Calculated properties

MoWTaTi in Cmm2 (ε_biax = +0.8% in the (010) plane) was studied in EAM (force field), where its strain energy equals 2.335 meV per atom and its ⟨σ∥⟩ (tension positive) equals 2.777 GPa.
Within PET-MAD-S 1.6 (machine-learned potential), 14H-SiC in P3m1 (-3.6% biaxial strain in the (0001) plane, other dimensions held) is found to have a strain energy of 51.31 meV per atom and a ⟨σ∥⟩ (tension positive) of -23.93 GPa.
Within MACE-MPA-0 (machine-learned potential), Al₂Sc₃YN₆ in C2 (ε_biax = +1% in the (001) plane) is found to have a strain energy of 3.130 meV per atom and a ⟨σ∥⟩ (tension positive) of 4.430 GPa.
Within PET-OMat-S+D3(BJ) (machine-learned potential), Ga₂SiTe in P3m1 (ε_biax = +1% in the (0001) plane) is found to have a strain energy of 1.966 meV per atom and a ⟨σ∥⟩ (tension positive) of 1.211 GPa.
MnVSr₃O₈ in R3m (ε_biax = +3% in the (0001) plane) was studied in PET-OMat-S (machine-learned potential), where its strain energy equals 9.047 meV per atom and its ⟨σ∥⟩ (tension positive) equals 3.198 GPa.
Within PBEsol, ScGaO3 in R3c (-3% uniaxial strain along [0001]) is found to have a strain energy of 6.092 meV per atom and a tension-positive uniaxial stress of -5.796 GPa.
Within PBEsol, wurtzite aluminium arsenide (ε_biax = +1.5% in the (0001) plane) is found to have a strain energy of 4.940 meV per atom and a ⟨σ∥⟩ (tension positive) of 2.298 GPa.
chalcopyrite MgSiN2 in I-42d (-3.6% biaxial strain in the (001) plane) was studied in LDA, where its strain energy equals 15.98 meV per atom and its ⟨σ∥⟩ (tension positive) equals -7.193 GPa.
Within PET-OMat-S (machine-learned potential), Ga4Al4N7As in Pm (-1.6% uniaxial strain along [100]) is found to have a strain energy of 2.432 meV per atom and a tension-positive uniaxial stress of -3.920 GPa.
La₂NCl₃ in Ibam (ε_biax = +1% in the (001) plane) was studied in PBE, where its strain energy equals 1.350 meV per atom and its ⟨σ∥⟩ (tension positive) equals 0.839 GPa.
Within PBE, Sn₂LaKO₆ in P4/mmm (ε_biax = +0.5% in the (001) plane) is found to have a strain energy of 0.497 meV per atom and a ⟨σ∥⟩ (tension positive) of 1.381 GPa.
InAlPAs in Pmm2 (-1.5% biaxial strain in the (001) plane) was studied in PBE, where its strain energy equals 3.641 meV per atom and its ⟨σ∥⟩ (tension positive) equals -1.513 GPa.
SnSi₂CGe₂ in P3m1 (-3% strain along the [0001] axis, no transverse cell relaxation) was studied in PBEsol, where its strain energy equals 11.87 meV per atom and its tension-positive uniaxial stress equals -6.522 GPa.
Within PET-OMat-S (machine-learned potential), TiAgTl₂F₆ in Fm3̄m (ε_biax = +1% in the (001) plane) is found to have a strain energy of 0.491 meV per atom and a ⟨σ∥⟩ (tension positive) of 0.425 GPa.
Within r2SCAN+D4, Cd2SSe in P4/mmm (+1.6% uniaxial strain along [001], other dimensions held) is found to have a strain energy of 2.175 meV per atom and a tension-positive uniaxial stress of 1.973 GPa.
Within MACE-MPA-0 (machine-learned potential), TiTaSi2 in R-3m (+2% biaxial strain in the (0001) plane) is found to have a strain energy of 6.393 meV per atom and a ⟨σ∥⟩ (tension positive) of 3.074 GPa.
Within CHGNet 0.3.0 (machine-learned potential), lead monotelluride in P6₃/mmc (ε_biax = -3% in the (0001) plane) is found to have a strain energy of 7.272 meV per atom and a ⟨σ∥⟩ (tension positive) of -1.056 GPa.
Within SevenNet-0+D3(BJ) (machine-learned potential), Zn₂HgO₃ in R3 (ε_biax = +2.4% in the (0001) plane) is found to have a strain energy of 6.861 meV per atom and a ⟨σ∥⟩ (tension positive) of 3.238 GPa.
Within Stillinger-Weber (force field), zinc-blende CdTe in F-43m (+1% biaxial strain in the (110) plane) is found to have a strain energy of 1.175 meV per atom and a ⟨σ∥⟩ (tension positive) of 0.541 GPa.
Within rigid-ion Morse (force field), Ti₃SrBa₂O₉ in Amm2 (ε_biax = -1.2% in the (001) plane) (remark: doubtful) is found to have a strain energy of 4.051 meV per atom and a ⟨σ∥⟩ (tension positive) of -4.376 GPa.
NiPt₇ in P2/m (ε_biax = +1% in the (001) plane) was studied in MEAM (force field), where its strain energy equals 3.044 meV per atom and its ⟨σ∥⟩ (tension positive) equals 3.265 GPa.
Within PBEsol, 2H-gallium monophosphide (+1.8% [0001]/[112̄0] shear strain) is found to have a strain energy of 0.864 meV per atom and a shear component of the stress tensor of 0.767 GPa.
Within MACE-MPA-0 (machine-learned potential), Al3GaAs4 in P-43m (-1.5% biaxial strain in the (111) plane) is found to have a strain energy of 5.416 meV per atom and a ⟨σ∥⟩ (tension positive) of -2.503 GPa.
Within PBE+D3(BJ), LiScS2 in P3m1 (+2% biaxial strain in the (0001) plane, other dimensions held) is found to have a strain energy of 4.538 meV per atom and a ⟨σ∥⟩ (tension positive) of 1.908 GPa.
Mn₂ScSb₂ in P3̄m1 (under biaxial strain of +2.4% in the (0001) plane, other dimensions fixed) was studied in MACE-MPA-0 (machine-learned potential), where its strain energy equals 8.724 meV per atom and its ⟨σ∥⟩ (tension positive) equals 2.530 GPa.
Within MACE-MPA-0 (machine-learned potential), SnSi₃C₄ in P4̄3m (+1.6% strain along the [111] axis, no transverse cell relaxation) is found to have a strain energy of 3.535 meV per atom and a tension-positive uniaxial stress of 5.959 GPa.
Within MACE-MPA-0+D3(BJ) (machine-learned potential), Ag₆CuLiO₄ in C2 (under biaxial strain of +2% in the (010) plane, other dimensions fixed) (remark: doubtful) is found to have a strain energy of 6.746 meV per atom and a ⟨σ∥⟩ (tension positive) of 3.630 GPa.
SiSn in P3m1 (under biaxial strain of -1.5% in the (0001) plane, other dimensions fixed) was studied in GFN1-xTB (tight binding), where its strain energy equals 5.709 meV per atom and its ⟨σ∥⟩ (tension positive) equals -2.316 GPa.
ZnAg₂O₂ in P2₁/c (under biaxial strain of +2% in the (100) plane, other dimensions fixed) was studied in PBE, where its strain energy equals 6.396 meV per atom and its ⟨σ∥⟩ (tension positive) equals 3.491 GPa.
Within GFN1-xTB (tight binding), In3P2As in Cm (-3% biaxial strain in the (001) plane, other dimensions held) is found to have a strain energy of 23.14 meV per atom and a ⟨σ∥⟩ (tension positive) of -4.817 GPa.
Within LDA, cadmium dichloride in R3̄m (ε_biax = +1.5% in the (0001) plane) is found to have a strain energy of 2.281 meV per atom and a ⟨σ∥⟩ (tension positive) of 1.060 GPa.
Within PET-OMat-S (machine-learned potential), NbTaN₂ in P6̄m2 (ε_biax = +3.6% in the (101̄0) plane) is found to have a strain energy of 50.28 meV per atom and a ⟨σ∥⟩ (tension positive) of 19.98 GPa.